BaPtZnGe2 (I-4m2, #119)
functional: r2SCAN meta-GGA
absorptive part ε2 of the interband dielectric function averaged from 800 to 2500 nm: 20

MgPd7Te2 (I4/mmm, #139)
functional: r2SCAN meta-GGA
absorptive part ε2 of the interband dielectric function averaged from 800 to 2500 nm: 41

Ba2Mg4AgSn3 (P-4m2, #115)
functional: r2SCAN meta-GGA
absorptive part ε2 of the interband dielectric function averaged from 800 to 2500 nm: 17

Ba3Pt8In (R3m, #160)
functional: r2SCAN meta-GGA
absorptive part ε2 of the interband dielectric function averaged from 800 to 2500 nm: 25